La2O in P4/mmm, (102) face | r²SCAN+rVV10 | E_surf: 1.1 J/m2
Bi3Ca5O in P6_3/mcm, (10-12) face | r²SCAN | E_surf: 0.4 J/m2
ScRh2Sb in Fm-3m, (331) surface | r²SCAN (remark: perhaps lowered by a distortion) | E_surf: 1.1 J/m2
AuScGe in P6_3mc, (0001) face | r²SCAN | E_surf: 1.3 J/m2
TiSn15O32 in Fmmm, (010) surface | r²SCAN | E_surf: 1.4 J/m2
In3Ni2Ca3 in P-62m, (11-21) face, no spin | r²SCAN | E_surf: 0.7 J/m2
Zr3C2N in P-3m1, (10-12) face | r²SCAN | E_surf: 1.6 J/m2
eta-MgZn2 in P63/mmc, (10-12) surface | r²SCAN | E_surf: 1.0 J/m2
Nb2SiC in P6_3/mmc, (10-10) face | r²SCAN | E_surf: 2.0 J/m2
Cu2AgSbSe4 in I-42m, (213) face | r²SCAN+rVV10 | E_surf: 0.5 J/m2
Ni5B2 in C2/c, (201) face, no spin | r²SCAN | E_surf: 2.6 J/m2
In2AuSr in Cmcm, (112) face | r²SCAN | E_surf: 0.7 J/m2
Sr8RhZr7O24 in P-1, (001) surface | r²SCAN | E_surf: 1.2 J/m2
Ti5Ga4 in P63/mcm, (10-10) surface | r²SCAN | E_surf: 1.8 J/m2
MoTaCa2O6 in P2_1/c, (112) face | r²SCAN+U+rVV10 | E_surf: 1.8 J/m2
Bi3Te2Se in P-3m1, (0001) surface | r²SCAN+rVV10 | E_surf: 0.1 J/m2
Pd6S in P-31c, (11-21) face | RPBE | E_surf: 0.9 J/m2
Zn16Hg7Mg8GeS32 in P-42m, (212) face | r²SCAN (remark: may be polar) | E_surf: 0.6 J/m2
Sn4Zr5 in P6_3/mcm, (11-20) face | r²SCAN | E_surf: 1.5 J/m2
InBi2O6 in P321, (11-21) face | r²SCAN+rVV10 | E_surf: 1.0 J/m2
YCo2Ge2 in I4/mmm, (001) surface, no spin | r²SCAN | E_surf: 1.5 J/m2
AlSr3Ge2 in C2/m, (001) face | r²SCAN | E_surf: 0.5 J/m2
InAu6Mg3 in P2_1/m, (10-2) face | r²SCAN | E_surf: 0.8 J/m2
Mn4ZnS8 in R-3m, (01-12) face | r²SCAN | E_surf: 0.3 J/m2